First-principles data

a 5-layer stack of WS2 in AbA BcB CaC AbA CaC stacking (sites lettered from the bottom, anions in capitals) was studied in r2SCAN+rVV10, where its spacing between the facing atomic planes of layers 1 and 2 (from the bottom) equals 3.130 Å, its spacing between the facing atomic planes of layers 2 and 3 (from the bottom) equals 3.119 Å, its spacing between the facing atomic planes of layers 3 and 4 (from the bottom) equals 3.119 Å and its spacing between the facing atomic planes of layers 4 and 5 (from the bottom) equals 3.130 Å.

a 5-layer stack of MoS2 in AbA CaC AbA BaB AcA stacking (sites lettered from the bottom, anions in capitals) was studied in LDA (remark: not checked against measurements), where its spacing between the facing atomic planes of layers 1 and 2 (from the bottom) equals 2.895 Å, its spacing between the facing atomic planes of layers 2 and 3 (from the bottom) equals 2.898 Å, its spacing between the facing atomic planes of layers 3 and 4 (from the bottom) equals 2.928 Å and its spacing between the facing atomic planes of layers 4 and 5 (from the bottom) equals 2.895 Å.

Within r2SCAN+rVV10, a 5-layer stack of WSe2 in AbA BcB CbC BcB CaC stacking (sites lettered from the bottom, anions in capitals) is found to have a spacing between the facing atomic planes of layers 1 and 2 (from the bottom) of 3.279 Å, a spacing between the facing atomic planes of layers 2 and 3 (from the bottom) of 3.259 Å, a spacing between the facing atomic planes of layers 3 and 4 (from the bottom) of 3.260 Å and a spacing between the facing atomic planes of layers 4 and 5 (from the bottom) of 3.282 Å.

Within optB86b-vdW, few-layer MoSe2 (N = 4, stacking order AbA BcB CbC BcB) (stacking sequence read from the bottom up, capital letters denote anions) (remark: not checked against measurements) is found to have a spacing between the facing atomic planes of layers 1 and 2 (from the bottom) of 3.166 Å, a spacing between the facing atomic planes of layers 2 and 3 (from the bottom) of 3.174 Å and a spacing between the facing atomic planes of layers 3 and 4 (from the bottom) of 3.173 Å.

Within r2SCAN+rVV10, monolayer MoS2 capped with two WS2 layers in an overall AbA BaB AcA registry (lowest layer first) (stacking order: bottom → top, anions: uppercase, in-plane lattices: strained to match) (remark: not checked against measurements) is found to have a spacing between the facing atomic planes of layers 1 and 2 (from the bottom) of 3.128 Å and a spacing between the facing atomic planes of layers 2 and 3 (from the bottom) of 3.129 Å.

a stack of MoSe2, MoSe2 and WSe2 (bottom to top) in AbA BcB CaC stacking (stacking order: bottom → top, anions: uppercase, in-plane lattices: strained to match) was studied in rev-vdW-DF2 (remark: not checked against measurements), where its spacing between the facing atomic planes of layers 1 and 2 (from the bottom) equals 3.155 Å and its spacing between the facing atomic planes of layers 2 and 3 (from the bottom) equals 3.173 Å.

a 5-layer stack of BN in Ab Ca Ac Ca Ab stacking (stacking sequence read from the bottom up, capital letters denote anions) was studied in optB86b-vdW (remark: not checked against measurements), where its spacing between the facing atomic planes of layers 1 and 2 (from the bottom) equals 3.255 Å, its spacing between the facing atomic planes of layers 2 and 3 (from the bottom) equals 3.259 Å, its spacing between the facing atomic planes of layers 3 and 4 (from the bottom) equals 3.259 Å and its spacing between the facing atomic planes of layers 4 and 5 (from the bottom) equals 3.255 Å.

a 4-layer stack of InSe in AbbA CaaC BccB CbbC stacking (stacking sequence read from the bottom up, capital letters denote anions) was studied in rev-vdW-DF2 (remark: not checked against measurements), where its spacing between the facing atomic planes of layers 1 and 2 (from the bottom) equals 3.010 Å, its spacing between the facing atomic planes of layers 2 and 3 (from the bottom) equals 3.006 Å and its spacing between the facing atomic planes of layers 3 and 4 (from the bottom) equals 3.083 Å.

a 4-layer stack of H-MoTe2 in AbA CaC AbA BaB stacking (sites lettered from the bottom, anions in capitals) was studied in optB86b-vdW (remark: not checked against measurements), where its spacing between the facing atomic planes of layers 1 and 2 (from the bottom) equals 3.452 Å, its spacing between the facing atomic planes of layers 2 and 3 (from the bottom) equals 3.454 Å and its spacing between the facing atomic planes of layers 3 and 4 (from the bottom) equals 3.406 Å.

a stack of α-In2Se3 (fourfold side down), α-In2Se3 (fourfold side down) and α-In2Se3 (fourfold side up) (bottom to top) in AbBcA CaAbC BaCcB stacking (stacking sequence read from the bottom up, capital letters denote anions) was studied in rev-vdW-DF2 (remark: not checked against measurements; rough, as the gap is nearly or fully closed), where its spacing between the facing atomic planes of layers 1 and 2 (from the bottom) equals 3.041 Å and its spacing between the facing atomic planes of layers 2 and 3 (from the bottom) equals 2.907 Å.

a 3-layer stack of WSi2N4 in AbBcBbA BaAcAaB AbBcBbA stacking (sites lettered from the bottom, anions in capitals) was studied in rev-vdW-DF2 (remark: not checked against measurements), where its spacing between the facing atomic planes of layers 1 and 2 (from the bottom) equals 2.892 Å and its spacing between the facing atomic planes of layers 2 and 3 (from the bottom) equals 2.892 Å.